Simulation summary

crystal & space group & system & functional & remark & result \\
\hline
Br4 Ge1 Li2 & I4/mmm & - & BEEF-vdW & - & cell volume per atom 31.2 Å³ per atom \\
Pt1 Rh1 Ta2 & Cmmm & - & DFT-PBEsol & - & cell volume per atom 15.7 Å³ per atom \\
C2H6O6 & P21/c & at 1.5 GPa & HSE06+D3 & - & calculated bandgap 5.47 eV \\
Mg2 Mn1 Se3 & Imm2 & - & DFT-PBEsol & without LO-TO splitting & highest-frequency Γ mode without LO–TO splitting 283 1/cm \\
NiGaSi2O6 & R3 & - & CHGNet 0.3.0 (machine-learned potential) & - & bulk modulus B 217 GPa \\
IrCo5Ag2 & Amm2 & -1% uniaxial strain along [001] & hybrid DFT (HSE06) & - & electronic DOS in a window of about ±0.2 eV centered on the Fermi energy 0.279 states/eV per atom; spin polarization near the Fermi level -34.56 %; maximum local spin moment 2.259 μB \\
Zr2PdMn3Al2 & P3m1 & - & DFT (LDA) & doubtful: it includes the strain energy of another functional's geometry & formation energy from the elements -0.07 eV/atom \\
Mg1 S3 Se2 Zn4 & R3m & - & DFT (r2SCAN) & - & m$_h$* (harmonic average over directions) 0.427 mₑ; modulus of rigidity (Hill average) 29.52 GPa; polycrystalline Young's modulus (Hill) 77.45 GPa; elastic constant C$_{11}$ 116.2 GPa; elastic constant C$_{12}$ 48.24 GPa \\
Al1 Nb1 O6 Pb2 & Fm$\bar{3}$m & using the Ba$_2$AlNbO$_6$ cell parameters & DFT (r2SCAN) & doubtful & average electron effective mass 0.68 mₑ \\
N3 Nb1 Ti2 & Immm & (010) in-plane biaxial strain of -1% & LAK & - & electronic DOS in a window of about ±0.2 eV centered on the Fermi energy 0.411 states/eV per atom \\
Ge2 Hf1 Ta1 W2 & P4mm & - & DFT (r2SCAN) & doubtful: the cell is unstable against strain in DFT & elastic constant C$_{11}$ 206.2 GPa; elastic constant C$_{12}$ 280.7 GPa; elastic constant C$_{13}$ 130.8 GPa; elastic constant C$_{33}$ 391.0 GPa; elastic constant C$_{44}$ 71.12 GPa \\
L12 Fe$_3$Ga & - & -2.25% strain applied along the [111] axis & DFT-PBEsol & - & orbital magnetic moment of the most magnetic element 0.058 μB; strain energy E$_s$ 6.494 meV per atom; axial stress under uniaxial loading (tensile positive) -7.688 GPa \\